Calculated properties

[rVV10] Ge6SnSe8 (space group No. 148), sheet, 2 monolayers: electron affinity = 5.06 eV
[EV93] YScCSe (space group R3m), (11-20) surface, 5.4 Å film: electron affinity = 2.57 eV
[DFT-LDA] WSTe, neutral W_Te in a sheet, 48-atom simulation cell (remark: doubtful): electron affinity = 5.13 eV
[PBEsol+SOC] LiErS2 (space group R-3m), (11-20) surface, 3.9 Å film: electron affinity = 5.10 eV
[r2SCAN meta-GGA] Y2PbTe4 (space group C2/m), (001) surface, 13.6 Å film: electron affinity = 4.97 eV
[HISS] (11-20) Al2GaN2P surface (space group No. 156), 8.3 Å thick: electron affinity = 3.55 eV
[GAM] (100) NiRb2H4 surface (space group No. 139), 5.9 Å thick: electron affinity = 1.56 eV
[HSE12] (11-20) HgBeS2 surface (space group No. 160), 3.7 Å thick: electron affinity = 3.30 eV
[HSE12] (100) Al6AsSb5 surface (space group No. 5), 12.9 Å thick: electron affinity = 4.00 eV
[DFT (PBEsol)] (001) ordered Ge0.4Si0.6 surface (space group No. 15), d_slab = 9.3 Å, hydrogen termination: electron affinity = 3.54 eV
[HSE06 hybrid DFT] (010) BaAsF surface (space group No. 12), 4.5 Å thick (remark: doubtful): electron affinity = 2.70 eV
[r2SCAN meta-GGA] (11-20) ordered Hg0.5Zn0.5Se0.5Te0.5 surface (space group No. 156), 4.3 Å thick: electron affinity = 3.56 eV
[HSE03] (11-20) ZnCd2BeS4 surface (space group No. 160), 9.6 Å thick: electron affinity = 3.66 eV
[r2SCAN+D3(BJ)-ATM] (010) TaLaCa2O6 surface (space group No. 12), 5.9 Å thick: electron affinity = 2.14 eV
[DFT-LDA] PbSnSSe (space group Cm), (010) surface, 4.2 Å film: electron affinity = 4.07 eV
[mBEEF] MgHN (space group Ama2), (110) surface, 8.8 Å film: electron affinity = 2.29 eV